Calculated properties

At the ωB97M-V//r2SCAN+rVV10 level, HCl adsorbed on Si(100)-(2×1), with one OH and one H on each dimer, and every OH on the same side of the row (coverage 0.85 per nm², intact) (remark: not checked against measurements) shows an electronic adsorption energy ΔE_ads, exothermic negative of -0.46 eV. According to rev-vdW-DF2//r2SCAN+rVV10, SiCl4 adsorbed on α-cristobalite SiO2(101) with 4.9 OCH3 per nm² (associative (non-dissociative) adsorption at 0.61 nm⁻²) (remark: not checked against measurements; distant slab atoms move, so it may depend on the cell's size; at best metastable, as a reacted form is lower in r2SCAN+rVV10) has an electronic adsorption energy ΔE_ads, exothermic negative of -0.29 eV. According to rev-vdW-DF2//r2SCAN+rVV10, HCHO adsorbed on the hydroxylated monoclinic HfO2 (-111) surface (2.3 terminal OH/nm² and 2.3 bridging OH/nm²) (associative (non-dissociative) adsorption at 0.76 nm⁻²) (remark: not checked against measurements; a bond of the surface opens) has an electronic adsorption energy ΔE_ads, exothermic negative of -1.27 eV. At the rev-vdW-DF2//r2SCAN+rVV10 level, H2O adsorbed on hydroxylated MgO(111), with 13.1 bridging OH per nm² (associative (non-dissociative) adsorption at 1.09 nm⁻²) (remark: not checked against measurements) shows an electronic adsorption energy ΔE_ads, exothermic negative of -0.47 eV. At the optB88-vdW//rev-vdW-DF2 level, HCOOH adsorbed on CO-precovered Ru(0001) with 5.9 CO per nm² (simulation cell of 1.02 nm² in the surface plane) (remark: the same calculation in rev-vdW-DF2 missed its lab check on clean surfaces) shows an adsorbate binding energy (negative = attractive) of -0.94 eV and a weakening of adsorption relative to the clean surface (positive if weaker) of -0.08 eV. According to optB88-vdW//rev-vdW-DF2, HBr adsorbed on the Mo(111) surface (remark: the same calculation in rev-vdW-DF2 missed its lab check) has an adsorbate binding energy (negative = attractive) of -0.48 eV. According to r2SCAN+rVV10, GeH4 on the bare TiN(100) surface (associative (non-dissociative) adsorption at 0.86 nm⁻²) (remark: this method missed its lab check; the program warned about an electronic state) has an electronic adsorption energy ΔE_ads, exothermic negative of -0.45 eV. According to RPBE-D3//r2SCAN+rVV10, H2 on clean α-Al2O3(0001) (associative (non-dissociative) adsorption at 0.73 nm⁻²) has an electronic adsorption energy ΔE_ads, exothermic negative of -0.16 eV. At the r2SCAN+rVV10 level, MeSH adsorbed on β-Si3N4(0001) with 6.0 F and 6.0 NH per nm² (associative (non-dissociative) adsorption at 0.67 nm⁻²) (remark: not checked against measurements) shows an electronic adsorption energy ΔE_ads, exothermic negative of -0.45 eV. According to ωB97M-V//r2SCAN+rVV10, AlMe3 adsorbed on hydroxylated anatase TiO2(001), with 4.7 terminal OH per nm² (associative (non-dissociative) adsorption at 0.78 nm⁻²) (remark: not checked against measurements; the real surface's reconstruction is left out; counts from the monomer, though the vapour can be largely dimers; at best metastable, as a reacted form is lower in r2SCAN+rVV10) has an electronic adsorption energy ΔE_ads, exothermic negative of -1.34 eV. According to RPBE//rev-vdW-DF2, SiH3I* on the Ni-terminated δ-Ni2Si(100) surface (axes b < a < c) (remark: the same calculation in rev-vdW-DF2 missed its lab check) has an adsorbate binding energy (negative = attractive) of -1.38 eV and a ΔE_f (vs. SiH4(g), HI(g), H2(g)) of -2.00 eV. According to rev-vdW-DF2, CH3I* on Si-terminated NiSi2(111) (remark: this method missed its lab check) has an adsorbate binding energy (negative = attractive) of -0.38 eV and a ΔE_f (vs. CH4(g), HI(g), H2(g)) of 0.28 eV. At the optB88-vdW//rev-vdW-DF2 level, HCl adsorbed on θ-CuAl2(001) with Al termination (remark: the same calculation in rev-vdW-DF2 missed its lab check; some starts fell apart, so it may be short-lived) shows an adsorbate binding energy (negative = attractive) of -0.26 eV. At the RPA@PBEsol//r2SCAN+rVV10 level, Me2AlCl on bare GaAs(110) (associative (non-dissociative) adsorption at 0.74 nm⁻²) (remark: not checked against measurements; counts from the monomer, though the vapour can be largely dimers) shows an electronic adsorption energy ΔE_ads, exothermic negative of -1.36 eV. According to r2SCAN+rVV10, NF3 adsorbed on fluorinated monoclinic ZrO2(-111), with 18.0 F per nm² (coverage 0.75 per nm², intact) (remark: not checked against measurements; the surface is metastable, as it has a lower form) has an electronic adsorption energy ΔE_ads, exothermic negative of -0.34 eV. According to rev-vdW-DF2, TiF4(ads) on TiSi2(111) (C54 phase, Si termination) with a precoverage of 8.8 Si/nm² (simulation cell of 1.36 nm² in the surface plane) (remark: this method missed its lab check on clean surfaces) has an adsorbate binding energy (negative = attractive) of -0.26 eV and a weakening of adsorption relative to the clean surface (positive if weaker) of -0.04 eV. At the RPBE//rev-vdW-DF2 level, CH3CHO adsorbed on Ir(111) (remark: the same calculation in rev-vdW-DF2 missed its lab check) shows an adsorbate binding energy (negative = attractive) of 0.11 eV and a ΔE_f (vs. CH4(g), H2O(g), H2(g)) of 2.81 eV. At the RPBE-D3//r2SCAN+rVV10 level, Ru(EtCp)2 adsorbed on hydroxylated wurtzite ZnO(10-10), with 3.0 terminal OH, 3.0 bridging OH and 3.0 H2O per nm² (associative (non-dissociative) adsorption at 0.75 nm⁻²) (remark: not checked against measurements) shows an electronic adsorption energy ΔE_ads, exothermic negative of -0.89 eV. According to rev-vdW-DF2, HCl adsorbed on the W(110) surface (remark: this method missed its lab check) has an adsorbate binding energy (negative = attractive) of -0.34 eV. According to r2SCAN+rVV10//rev-vdW-DF2, AlHI2 on the mixed aluminum/nickel-terminated NiAl (110) surface (remark: the same calculation in rev-vdW-DF2 missed its lab check) has an adsorbate binding energy (negative = attractive) of -2.50 eV and a ΔE_f (vs. Al(s), HI(g), H2(g)) of -3.96 eV. At the RPBE//rev-vdW-DF2 level, CoCp(CO)2 adsorbed on Al/Co-terminated CoAl(110) (remark: the same calculation in rev-vdW-DF2 missed its lab check; the program warned about an electronic state) shows an adsorbate binding energy (negative = attractive) of -1.26 eV and a reaction energy to form it from solid cobalt and gaseous CH4, H2O and H2 of 9.19 eV. According to RPBE-D3//r2SCAN+rVV10, NH3 adsorbed on 4H-SiC(0001), with one H on each top Si atom (coverage 1.02 per nm², intact) (remark: not checked against measurements) has an electronic adsorption energy ΔE_ads, exothermic negative of -0.12 eV. At the rev-vdW-DF2//r2SCAN+rVV10 level, HCOOH on free-standing monolayer MoS2 with 1/16 of the top-layer S atoms removed (associative (non-dissociative) adsorption at 0.72 nm⁻²) (remark: not checked against measurements) shows an electronic adsorption energy ΔE_ads, exothermic negative of -0.29 eV.